First-principles data

## rutile cell of 16 TiO2 formula units in which 3 Ta and 1 Li occupy Ti sites, lowest-energy arrangement identified, zero stress, space group Cm (No. 8)
r²SCAN+rVV10 results
remark: not checked against measurements; the rutile cell can't hold a distortion that may lower it
mean bond length of Ta: 1.971 Å
shortest bond of Ta: 1.889 Å
effective coordination number of Ta: 5.9
largest displacement of Ta from its ideal site: 0.11 Å
mean bond length of Ti: 1.954 Å
shortest bond of Ti: 1.840 Å

## Ruddlesden-Popper Sr5Ti4O13 supercell (2 f.u.) containing 1 K on the Sr sublattice and 1 Ta on the Ti sublattice, stress-free C2 structure, lowest-energy arrangement identified
r²SCAN+rVV10 results
remark: not checked against measurements
mean bond length of Ta: 1.977 Å
shortest bond of Ta: 1.937 Å
effective coordination number of Ta: 6
largest displacement of Ta from its ideal site: 0.02 Å
largest displacement of O from its ideal site: 0.34 Å